[HISS] polar orthorhombic HfO2 (Pca2_1, no. 29), C at the O position, on the O site with 4 Hf neighbours at a mean 2.18 Å, net spin 0 μB at charge +2 and 1 μB at charge +1, in a metastable form at charge +1 (remark: it has rearranged away from the named sites; such values missed their lab check): relaxation energy in charge state +2, from the equilibrium geometry of charge state +1 = 1.29 eV, Huang–Rhys factor S for relaxation in charge state +2 from the geometry of charge state +1 = 43, effective mode energy in charge state +2, one-dimensional +2/+1 configuration coordinate = 25 meV, relaxation energy in charge state +1, from the equilibrium geometry of charge state +2 = 1.22 eV, Huang–Rhys factor S for relaxation in charge state +1 from the geometry of charge state +2 = 39, effective mode energy in charge state +1, one-dimensional +2/+1 configuration coordinate = 26 meV